First-principles data

Q: What does r²SCAN+rVV10 give for N/Si(100), coverage 6.8 N nm⁻², adsorbed on the clean p(2×2) buckled-dimer reconstruction (in-plane supercell area: 1.18 nm2) (remark: a rebuilt layer, which a real surface needn't reach; from a provisional projection)?
A: The mean N-Si ICOHP for added nitrogen bonded to 3 Si is -7.43 eV and the ICOBI bond index of the N–Si bonds, averaged over added N with Si coordination number 3 is 0.80.